According to PBE, SnSi2O6 in C2 (on the lattice of GeSi2O6) has a static dielectric constant ε0 of 6.0.

At the LDA level, HfZrVN3 in P3m1 (remark: doubtful) shows a DOS near EF (about ±0.4 eV) of 0.570 states/eV per atom.

According to HSE06@PBE, HfSnO4 in Cmmm has a calculated direct gap Eg,dir of 4.179 eV.

At the PBEsol level, Cs2Ni2Cl3I3 in Cm (spins ferromagnetic) shows a magnetic moment of 0.40 Bohr magnetons per atom.

According to mBJ, lutetium yttrium oxide (LuYO3) in P3m1 (+0.5% uniaxial strain along [11-20]) has a calculated direct gap Eg,dir of 6.452 eV.

At the r2SCAN+D3(BJ) level, LiOH in P4/nmm (-1.6% uniaxial strain along [110]) shows a static dielectric constant ε0 of 6.5.

At the PET-OMat-S (machine-learned potential) level, intermetallic Co2Ni2Ru in R-3m (remark: not the ground state) shows a volume per atom of 11.6 Å^3/atom.

When ZrC (Fm-3m) is measured, the formation enthalpy is -47 kcal/mol (single crystal, 298.15 K). According to r2SCAN+rVV10, zincblende ZrC has an E_f of -0.43 eV per atom.

According to LDA, ordered Ge0.8Si0.2 in I-4m2 has a softest optical mode frequency at q = 0 (negative if unstable) of 67.31 cm-1.

As measured, unstrained TiN (cubic, Fm-3m) has a Poisson's ratio of 0.19. As measured, unstrained TiN (rock-salt (B1), Fm-3m) has a Debye temperature of 636 K. At the PBEsol level, titanium nitride (TiN) in Fm-3m (on the lattice of ZrN) shows a C44 of 128.5 GPa, a Poisson's ratio (Hill) of 0.129, a polycrystalline P-wave velocity of 6.847 km s⁻¹, a transverse elastic wave velocity in the polycrystal of 4.467 km s⁻¹ and a Debye temperature from elastic constants of 640.6 K.

At the PBEsol level, Pd6Ge2Si in P-6 (remark: doubtful: it includes the strain energy of another functional's geometry) shows an E_f of -0.61 eV per atom.

According to PBE+D3(BJ)+SOC, NaCuHgTe2 in P-4m2 (remark: doubtful: it includes the strain energy of another functional's geometry) has an E_f of -0.14 eV per atom.